Computed values

## rhombohedral Ca2BiIO6 (No. 146)
LC-ωPBE results
volume: 16.0 Å³ per atom

## rhombohedral Ti5Si (No. 155)
optB88-vdW results
formation energy: -0.28 eV per atom

## Al4P2AsSb (P-42m)
PET-OMAD-S (machine-learned potential) results
remark: without LO-TO splitting
highest zone-center phonon frequency: 394 cm⁻¹

## LaPt2Au (P4/mmm)
r²SCAN+D3(BJ)-ATM+SOC results
formation energy: -0.75 eV per atom

## orthorhombic NiAg5 (No. 65), +0.75% biaxial strain in the (001) plane
DFT-r2SCAN results
remark: without LO-TO splitting
highest zone-center phonon frequency: 182 cm⁻¹

## trigonal CrCoSe2 (No. 162)
DFT-r2SCAN results
remark: doubtful
elastic constant C44: 34.26 GPa
Poisson's ratio (Hill average): 0.348
longitudinal speed of sound in a polycrystal: 4.700 km/s
transverse speed of sound in a polycrystal: 2.270 km/s
elastic Debye temperature: 294.9 K

## triclinic Ta3NbN4O4 (No. 1)
DFT-HSE06 results
volume: 10.6 Å³ per atom

## PdZn3 (P63/mmc)
OFR2 results
calculated band gap: 0.00 eV